Crystal; System; Theory; Remark; Result
reaction of surface-bound NH3 with one iodine adatom that leaves NH2 and HI adsorbed on the Mo/N-terminated (001) face of beta-phase Mo2N; -; r2SCAN+rVV10//rev-vdW-DF2; "not checked against measurements; the program warned about an electronic state"; surface reaction energy ΔE, each adsorbate in its own cell 2.25 eV
polar orthorhombic ZrO2 (space group Pca2_1) with 3.12% of the cations replaced by In and 3.12% by Ta; 0 GPa, Zr30InTaO64 quasirandom supercell, single configuration, single domain, 1-axis on the long axis, 3-axis on the polarization vector as defined from cubic fluorite; DFT (PBEsol); not checked against measurements; "d33 -2.5 pm/V; d31 -3.0 pm/V; d32 -2.8 pm/V; d15 -3.3 pm/V; d24 9.5 pm/V; d33,f piezo coefficient of a clamped thin film (c-axis direction) -4.36 pm/V"
Si(001) with an overlayer of Si3N4; "interstitial H (charge -1; 1.1 Å into the amorphous Si3N4 from the interface; nearest its centre are H at 0.0 Å, Si at 1.5 Å and Si at 2.2 Å) in a stack"; PBEsol on HSE06 geometries; "atoms' shifts narrowly missed their lab check; one small model of the interface"; "initial-state N 1s binding energy shift due to the defect, for a single atom 2.5 Å from the defect centre -0.29 eV; initial-state N 1s binding energy shift due to the defect, for a single atom 2.6 Å from the defect centre -0.39 eV; initial-state Si 2p binding energy shift due to the defect, for a single atom 2.8 Å from the defect centre -0.25 eV; initial-state Si 2p binding energy shift due to the defect, for a single atom 2.9 Å from the defect centre -0.48 eV; initial-state N 1s binding energy shift due to the defect, for a single atom 3.1 Å from the defect centre -0.28 eV; initial-state Si 2p binding energy shift due to the defect, for a single atom 3.1 Å from the defect centre -0.41 eV"
single Ag-for-Ta substitution 1.2 Å under the terminating Si plane of TaSi2(10-12); Ag does not stay on-site when relaxed; r2SCAN+rVV10 on rescaled rev-vdW-DF2 geometries; the same calculation in rev-vdW-DF2 missed its lab check on pure metals; "E_f(Ag_Ta) with respect to solid Ag and Ta 2.13 eV; energy of the impurity at this site relative to the same kind of site 4.2 Å deep (negative means more stable here) -1.93 eV"
B-doped wurtzite GaN with B on 16.7% of cation sites; (0001) film with ε_xx = ε_yy = +3% in the film plane, one Ga40B8N48 SQS supercell, all dipoles reversed together via the layered hexagonal structure; r2SCAN+rVV10; not checked against measurements; "ferroelectric switching barrier 364.8 meV per formula unit; energy difference between the reversed and initial states at fixed dopant positions 6.8 meV per formula unit"
electron attachment to an isolated Pt(OAc)2 molecule with dissociation into neutral Pt(OAc) and the OAc⁻ anion; -; ωB97M-V//ωB97X-D3(BJ); not checked against measurements; reaction threshold energy from thermochemistry at 0 K 1.53 eV
α-aluminum(III) oxide; Zr_Al center, N_defect = 1e20 cm^-3, charge state +1, free-carrier scattering omitted; HSE06 (partly with r2SCAN force constants) + T-matrix and Boltzmann transport; "the same calculation in r2SCAN missed its lab check on dopants that give free carriers; the defect's scattering is probably a little low"; "mean phonon-defect scattering rate τ⁻¹ at a frequency of 2 THz 1.2 ns⁻¹; mean phonon-defect scattering rate τ⁻¹ at a frequency of 3 THz 11 ns⁻¹; mean phonon-defect scattering rate τ⁻¹ at a frequency of 4 THz 180 ns⁻¹; mean phonon-defect scattering rate τ⁻¹ at a frequency of 6 THz 130 ns⁻¹; mean phonon-defect scattering rate τ⁻¹ at a frequency of 8 THz 110 ns⁻¹; mean phonon-defect scattering rate τ⁻¹ at a frequency of 12 THz 140 ns⁻¹"
gas-phase reaction IrF5 + H2 → IrHF4 + HF; -; PBE0-D3(BJ); "not checked against measurements; spin-orbit coupling is treated only roughly; a ground state's spin is unsure"; "molar enthalpy of reaction, Δ_rH_m, at 298 K -167.8 kJ mol⁻¹; molar reaction entropy Δ_rS_m at 298 K and 1 bar 16 J/(mol K)"